First-principles data

We ran PBE on monoclinic Li2ZrO3 (No. 15) (-1.5% biaxial strain in the (001) plane) and found that its ΔE vs. the undeformed cell is 3.555 meV/atom and its average in-plane stress (σxx + σyy)/2 (tensile > 0) is -3.360 GPa. We ran PET-OMat-S (machine-learned potential) on WMo2 (Fmmm) (+2% uniaxial strain along [001], other dimensions held) and found that its ΔE vs. the undeformed cell is 8.001 meV/atom and its tension-positive uniaxial stress is 7.861 GPa. We ran PBEsol on monoclinic SnGe2Si3N8 (No. 6) (-3% uniaxial strain along [100]) and found that its ΔE vs. the undeformed cell is 6.267 meV/atom and its tension-positive uniaxial stress is -5.303 GPa. When θ-Al2O3 (No. 12) (+3% uniaxial strain along [010]) is calculated with PBE, the ΔE vs. the undeformed cell is 8.336 meV/atom and the tension-positive uniaxial stress is 9.130 GPa. When SiO2 (P6222) (+1.5% biaxial strain in the (11-20) plane) is calculated with PBE+D3(BJ), the ΔE vs. the undeformed cell is 3.436 meV/atom and the average in-plane stress (σxx + σyy)/2 (tensile > 0) is 2.795 GPa. We ran LDA on rhombohedral ordered InSe0.5S0.5 (No. 160) (+1.5% uniaxial strain along [0001]) and found that its ΔE vs. the undeformed cell is 0.275 meV/atom and its tension-positive uniaxial stress is 0.451 GPa. When monoclinic HfZrGe4Si2O16 (No. 12) (-1.5% biaxial strain in the (001) plane) is calculated with PET-MAD-S 1.6 (machine-learned potential), the ΔE vs. the undeformed cell is 5.348 meV/atom and the average in-plane stress (σxx + σyy)/2 (tensile > 0) is -5.904 GPa. When tetragonal MnO2 (No. 102) (-3% biaxial strain in the (001) plane, other dimensions held) is calculated with SevenNet-l3i5 (machine-learned potential), the ΔE vs. the undeformed cell is 23.80 meV/atom and the average in-plane stress (σxx + σyy)/2 (tensile > 0) is -14.87 GPa. We ran LDA on monoclinic InGaO3 (No. 8) (+3% uniaxial strain along [001]) and found that its ΔE vs. the undeformed cell is 5.037 meV/atom and its tension-positive uniaxial stress is 4.548 GPa. We ran GFN1-xTB (tight binding) on WZ AlAs (-3% biaxial strain in the (0001) plane) and found that its ΔE vs. the undeformed cell is 18.07 meV/atom and its average in-plane stress (σxx + σyy)/2 (tensile > 0) is -4.668 GPa. When an isolated sheet of SnPtSe4 (+1.5% biaxial strain in its plane) is calculated with PET-MAD-S 1.6 (machine-learned potential), the ΔE vs. the undeformed cell is 4.989 meV/atom and the avg. in-plane σ2D (tension > 0) is 1.248 N/m. When trigonal Zn3S2Te (No. 156) (+2% biaxial strain in the (0001) plane, other dimensions held) is calculated with LDA, the ΔE vs. the undeformed cell is 8.006 meV/atom and the average in-plane stress (σxx + σyy)/2 (tensile > 0) is 3.084 GPa.